With r²SCAN, we obtain for the (301) surface of KGaSe2 (space group I4/mcm) a specific surface energy of 0.29 J/m2.
Calculations on a (102) slab of Tl₂MgB₄O₁₀ (space group P2₁/c, monoclinic) with r²SCAN yield a specific surface energy of 0.98 J/m2.